Co2Fe3 (P4/mmm), (110)-oriented surface, 5.9 Å film by DFT-HSE06 => calculated electronic band gap 0.00 eV
Zr2InGa2 (P4/mbm), Si substituting for Ga, 12.5% Si by SOGGA11 => density of states N(E) averaged over approximately EF ± 0.4 eV 0.605 states/eV per atom
Al2Ga3PAs4 (P1) by N12-SX => calculated largest energy gap near the Fermi level 2.236 eV, calculated energy separation between the highest filled and lowest empty states 2.236 eV
wolframite-type MoMgO4, silicon-on-magnesium substitution, 12.5% Si by DFT-PBEsol => cell spin magnetic moment 2 μB, max. atomic spin moment ms 0.254 μB